DFT results

Calculations on CNTiW (P3̄m1) ((0001)-plane biaxial strain: +0.75%) with WC yield an electronic density of states at the Fermi level N(EF) of 0.683 states/eV per atom.
With SCAN, we obtain for GaHg₂ (P6̄2m) an electronic density of states at the Fermi level N(EF) of 0.359 states/eV per atom.
Calculations on GeNiPtSi (P2₁) ((100)-plane biaxial strain: +3%) with WC yield an electronic density of states at the Fermi level N(EF) of 0.450 states/eV per atom.
With rSCAN, we obtain for NiCu (Cmmm) an electronic density of states at the Fermi level N(EF) of 0.743 states/eV per atom and a ⟨vF⟩ of 3.792 10⁵ m/s.
With r2SCAN meta-GGA, we obtain for HfN₂Ti (Pmmn) (at 4.5 GPa) an electronic density of states at the Fermi level N(EF) of 0.277 states/eV per atom.
Calculations on La2NiZnS6 (R-3) (at 1 GPa) with BLYP yield an electronic density of states at the Fermi level N(EF) of 0.376 states/eV per atom.
Calculations on 1T-IrTe₂ with rVV10 yield an electronic density of states at the Fermi level N(EF) of 0.680 states/eV per atom and a ⟨vF⟩ of 5.153 10⁵ m/s.
With PW91, we obtain for AsCo₃Mn₃P₂ (P6̄2m) ([11̄00], [112̄0] shear strain component = +4.5%) an electronic density of states at the Fermi level N(EF) of 0.526 states/eV per atom, a spin polarization near the Fermi level of -32.60 % and a maximum spin magnetic moment on a single atom of 2.879 μ_B.
Calculations on I₃In₄Sb₃ (P2/m) ((001)-plane biaxial strain: -0.75%) with r2SCAN meta-GGA yield an electronic density of states at the Fermi level N(EF) of 0.294 states/eV per atom.
Calculations on Cu with WC+SOC yield an electronic density of states at the Fermi level N(EF) of 0.319 states/eV per atom and a ⟨vF⟩ of 10.80 10⁵ m/s.
With DFT (PBE), we obtain for NbO₄Ti (Cmmm) an electronic density of states at the Fermi level N(EF) of 0.656 states/eV per atom.
With DFT (PBEsol), we obtain for a 2D sheet of O₆SW an electronic density of states at the Fermi level N(EF) of 0.158 states/eV per atom.
With revPBE, we obtain for Mn₃Pt (P6₃/mmc) (under uniaxial strain of +4.5% in the [11̄00] direction, other dimensions fixed) an electronic density of states at the Fermi level N(EF) of 0.501 states/eV per atom.
With DFT (PBE), we obtain for Ti2SiGe (Pmmm) (remark: doubtful) an electronic density of states at the Fermi level N(EF) of 0.574 states/eV per atom.
Calculations on CuPt-ordered AsGa₂Sb (R3m) with r2SCAN meta-GGA yield an electronic density of states at the Fermi level N(EF) of 0.006 states/eV per atom.
Calculations on CoPd2Si6 (Immm) with DFT (PBEsol) yield an electronic density of states at the Fermi level N(EF) of 0.186 states/eV per atom.
Calculations on AgNi (P6̄m2) with DFT (PBEsol) yield an electronic density of states at the Fermi level N(EF) of 0.892 states/eV per atom and a ⟨vF⟩ of 3.433 10⁵ m/s.
Calculations on Cs2AuAsCl6 (P4/mmm) with DFT-LDA (remark: doubtful: the k-mesh, or the interpolation on it, may be too coarse) yield an electronic density of states at the Fermi level N(EF) of 0.126 states/eV per atom.
With WC, we obtain for CNNbZr (P4/mmm) an electronic density of states at the Fermi level N(EF) of 0.351 states/eV per atom and a ⟨vF⟩ of 7.914 10⁵ m/s.
With r2SCAN meta-GGA, we obtain for ZrVC2 (P4/mmm) (+3% biaxial strain in the (001) plane) an electronic density of states at the Fermi level N(EF) of 0.485 states/eV per atom, a ⟨vF⟩ of 4.100 10⁵ m/s, a strain energy Es of 31.91 meV atom⁻¹ and an average in-plane stress (σxx + σyy)/2 (tensile > 0) of 14.56 GPa.
With SCAN, we obtain for GeRuSi₃W (P4mm) an electronic density of states at the Fermi level N(EF) of 0.383 states/eV per atom.
With PBE+D3(BJ), we obtain for S₂Te₂VW (P3m1) an electronic density of states at the Fermi level N(EF) of 0.290 states/eV per atom, a spin polarization near the Fermi level of -52.09 % and a maximum spin magnetic moment on a single atom of 0.582 μ_B.
Calculations on HfZrCSe (R3m) (-2.4% biaxial strain in the (0001) plane) with DFT (PBE) (remark: doubtful: the smearing may have much effect on the result) yield an electronic density of states at the Fermi level N(EF) of 0.324 states/eV per atom.
Calculations on BiFe₂O₆Ti (R3) with r2SCAN meta-GGA yield an electronic density of states at the Fermi level N(EF) of 1.204 states/eV per atom and a maximum spin magnetic moment on a single atom of 3.817 μ_B.
Calculations on MoW (Cmmm) ((100)-plane biaxial strain: +1%) with DFT (PBEsol) yield an electronic density of states at the Fermi level N(EF) of 0.522 states/eV per atom, a ⟨vF⟩ of 7.989 10⁵ m/s, a strain energy Es of 5.265 meV atom⁻¹ and an average in-plane stress (σxx + σyy)/2 (tensile > 0) of 5.668 GPa.
With revTPSS, we obtain for Pb₂Y (P6/mmm) (remark: doubtful) an electronic density of states at the Fermi level N(EF) of 0.593 states/eV per atom.
With DFT (PBE), we obtain for CoFe (Imma) (Imma symmetry before relaxation) an electronic density of states at the Fermi level N(EF) of 0.657 states/eV per atom, a ⟨vF⟩ of 3.866 10⁵ m/s, a spin polarization near the Fermi level of -58.08 % and a maximum spin magnetic moment on a single atom of 2.701 μ_B. Experiment gives CoFe (CuZn type, Pm-3m) an ordered moment of 3 μB (for Fe, ordered state).
Calculations on InN₂Ti (P4/mmm) with r2SCAN meta-GGA yield an electronic density of states at the Fermi level N(EF) of 0.438 states/eV per atom, a ⟨vF⟩ of 4.282 10⁵ m/s, a VRH shear modulus G of 114.2 GPa, an E_VRH of 292.4 GPa, an elastic modulus C11 of 423.5 GPa and an elastic modulus C12 of 122.6 GPa.
With DFT (PBEsol), we obtain for Sr2NbPbO6 (P4/mmm) an electronic density of states at the Fermi level N(EF) of 0.088 states/eV per atom.
With DFT (PBE), we obtain for CoMnSb₄ (P2/m) an electronic density of states at the Fermi level N(EF) of 0.420 states/eV per atom, a spin polarization near the Fermi level of -35.00 % and a maximum spin magnetic moment on a single atom of 2.124 μ_B.
With r2SCAN+rVV10, we obtain for NiPtSi₂ (Pmc2₁) (under uniaxial strain of +2% in the [010] direction, other dimensions fixed) an electronic density of states at the Fermi level N(EF) of 0.262 states/eV per atom.
With DFT (PBE), we obtain for AsGaInN (P3m1) (under uniaxial strain of +3.6% in the [11̄00] direction, other dimensions fixed) an electronic density of states at the Fermi level N(EF) of 0.340 states/eV per atom.